First-principles data

compound	symmetry	system	method	remark	result
Ti3ReCo2	#123	-	PBEsol	-	lowest optical phonon at the zone centre (negative if imaginary) 97.46 cm⁻¹
Sr4CdHgAs4	Cm	-	PBEsol	-	lowest optical phonon at the zone centre (negative if imaginary) 50.65 cm⁻¹
MgCd3S3Se	P3m1	at 1 GPa	r2SCAN+D4	-	lowest optical phonon at the zone centre (negative if imaginary) 30.72 cm⁻¹; mean electronic relative permittivity 5.135; long-wavelength refractive index (mean over directions) 2.266
Ge7Si	#8	[100]–[010] shear strain: +6.75%	MACE-MPA-0 (machine-learned potential)	-	lowest optical phonon at the zone centre (negative if imaginary) 66.90 cm⁻¹
CaSiP2O8	C2/m	-	MACE-MPA-0 (machine-learned potential)	-	lowest optical phonon at the zone centre (negative if imaginary) -46.53 cm⁻¹
LuFe2Si2	I4/mmm	-	PBEsol	-	lowest optical phonon at the zone centre (negative if imaginary) 129.6 cm⁻¹
HfNi3Zn4	#139	-	r2SCAN	-	lowest optical phonon at the zone centre (negative if imaginary) -45.77 cm⁻¹
Al2AsSbO8	Cmmm	-	MACE-MPA-0 (machine-learned potential)	-	lowest optical phonon at the zone centre (negative if imaginary) 149.8 cm⁻¹
Ti3Cu2	#139	-	optPBE-vdW	-	lowest optical phonon at the zone centre (negative if imaginary) 143.0 cm⁻¹
CsInMo2O8	P-3m1	-	SevenNet-0 (machine-learned potential)	-	lowest optical phonon at the zone centre (negative if imaginary) -50.63 cm⁻¹
NiCuGa2	#119	-	r2SCAN	-	lowest optical phonon at the zone centre (negative if imaginary) 132.4 cm⁻¹
TiNbZn6	P4/mmm	-	PBEsol	-	lowest optical phonon at the zone centre (negative if imaginary) 111.6 cm⁻¹; resistivity from phonons at 300 K (in the basal plane) 21.67 μΩ cm; resistivity from phonons at 300 K (along c) 26.67 μΩ cm; electron-phonon coupling constant λ 0.260; electrons' mean free path at 300 K 6.857 nm
Ba2SrNSb	#123	lattice fixed to that of Ba2SrNBi	LDA	-	lowest optical phonon at the zone centre (negative if imaginary) -39.04 cm⁻¹
YNbN2	#194	(0001)-plane biaxial strain: +3%	HSE06	-	lowest optical phonon at the zone centre (negative if imaginary) 112.6 cm⁻¹
MnRh2Ga	#225	+1.5% uniaxial deformation along [001]	PBEsol	-	lowest optical phonon at the zone centre (negative if imaginary) 179.8 cm⁻¹
ScInAlN3	#156	-	PBEsol	-	lowest optical phonon at the zone centre (negative if imaginary) 131.9 cm⁻¹; mean electronic relative permittivity 8.224; mean lattice thermal conductivity at 300 K 9.389 W/(m K); lattice thermal conductivity across the c axis at 300 K 10.05 W/(m K); lattice thermal conductivity along the c axis at 300 K 8.056 W/(m K); mean lattice thermal conductivity at 300 K with a single isotope of each element 9.395 W/(m K)
BeCu2SnSeS3	#1	pressure: 20 GPa	PBEsol	-	lowest optical phonon at the zone centre (negative if imaginary) 61.47 cm⁻¹
CsLiZnF6	P312	-	PBEsol	-	lowest optical phonon at the zone centre (negative if imaginary) 61.26 cm⁻¹
Au2AgAl	#12	lattice fixed to that of Au2AgZn	PBEsol	-	lowest optical phonon at the zone centre (negative if imaginary) 79.19 cm⁻¹
Cr2Zn	I4/mmm	-	LDA	not the ground state; doubtful	lowest optical phonon at the zone centre (negative if imaginary) 83.08 cm⁻¹
lead monotelluride	#194	-	rev-vdW-DF2	-	lowest optical phonon at the zone centre (negative if imaginary) -33.12 cm⁻¹
NaBrF2	#194	-	PET-MAD-S 1.6+D3(BJ) (machine-learned potential)	-	lowest optical phonon at the zone centre (negative if imaginary) -46.89 cm⁻¹
CuIn2AsTe2	#119	-	LDA+SOC	-	lowest optical phonon at the zone centre (negative if imaginary) 42.41 cm⁻¹
calcium metatantalate	#123	-	SevenNet-l3i5 (machine-learned potential)	-	lowest optical phonon at the zone centre (negative if imaginary) -59.38 cm⁻¹
Ag5Sn	#189	-	r2SCAN	-	lowest optical phonon at the zone centre (negative if imaginary) 61.27 cm⁻¹
SrCaCd2Sn2	#156	-	PBEsol	-	lowest optical phonon at the zone centre (negative if imaginary) 71.90 cm⁻¹
HfPd6In	#123	-	r2SCAN	-	lowest optical phonon at the zone centre (negative if imaginary) 92.70 cm⁻¹
Zn6Te5S	#8	(001)-plane biaxial strain: -1%	rVV10	-	lowest optical phonon at the zone centre (negative if imaginary) 26.78 cm⁻¹
Ba3SrTaNbSe9	#156	-	MACE-MPA-0 (machine-learned potential)	-	lowest optical phonon at the zone centre (negative if imaginary) -62.62 cm⁻¹
ScAlO3	P21/m	+3% biaxial strain in the (100) plane, other dimensions held	PBEsol	-	lowest optical phonon at the zone centre (negative if imaginary) 123.8 cm⁻¹; mean electronic relative permittivity 3.583; long-wavelength refractive index (mean over directions) 1.893
SnMgSe2	P63mc	+1.6% uniaxial strain along [1-100]	rVV10	-	lowest optical phonon at the zone centre (negative if imaginary) 19.62 cm⁻¹
AlInGa2N2As2	#6	(001)-plane biaxial strain: +3%	PBEsol	-	lowest optical phonon at the zone centre (negative if imaginary) 76.25 cm⁻¹